First-principles data

According to r²SCAN+rVV10, a single Mo adatom on one layer of pseudomorphic Ir on Cu(111) (remark: the added element's arrangement is assumed) has an exchange-reaction energy with a surface atom of 0.347 eV.
At the r²SCAN+rVV10 level, a niobium adatom on aluminum (100) (remark: the adatom is metastable, as it's lower once it enters or rearranges the surface; functionals disagree on its spin) shows an exchange-reaction energy with a surface atom of -1.834 eV.